* HfO2 in Pca21, Sc substituting for Hf, 1 in 8: r²SCAN calculated widest gap in the density of states around EF 4.569 eV, calculated energy gap between occupied and unoccupied states 0.000 eV; vs experimental value: undoped HfO2 (phase not stated): band gap = 5.8 eV (approximate)
* AgAuGa2Se4 in I-4, Na substituting for Ag, 1 in 5: r²SCAN unit-cell parameter a 5.996 angstrom, lattice parameter c 11.05 angstrom, mean dopant-site bond length (CN = 4) 2.747 angstrom, relative change in mean atomic volume 0.645 %